| Crystal | Functional | Remark | Result |
|---|---|---|---|
| β-(Al0.375Ga0.625)2O3–β-Al0.75In0.5Ga0.75O3 heterointerface on a (010) β-Ga2O3 substrate | a dielectric-dependent hybrid+SOC | this method failed a lab check: barrier for holes | VBM of β-(Al0.375Ga0.625)2O3 relative to β-Al0.75In0.5Ga0.75O3 -0.0309 eV |
| Pnma GdAlO3(100) on C2221 Y3TaO7(100) | r2SCAN+rVV10 | - | work of interfacial separation 1.81 J/m^2; minimum interfacial distance 1.91 Å; dipole-induced potential shift at the interface 2.01 eV |